## WC (P-6m2), manganese diffusing by the vacancy mechanism, replacing tungsten, with a tungsten-site vacancy as its partner
r2SCAN results
Bader charge of Mn (in the lowest state): 1.02 e
magnetic moment of Mn (in the lowest state): 1.83 μB
relaxation volume (in the lowest state): -5.6 Å³
shortest Mn-C distance (in the lowest state): 2.15 Å

## Ru (Fm-3m), substitutional Mn on the Ru site at the (111) intrinsic stacking fault
r2SCAN results
Bader charge of Mn (on the site nearest the fault plane): 0.69 e
distance from Mn to its nearest atom (on the site nearest the fault plane): 2.624 Å
Bader charge of Mn (far from the fault): 0.71 e
distance from Mn to its nearest atom (far from the fault): 2.693 Å
relaxation volume (far from the fault): 0.0 Å³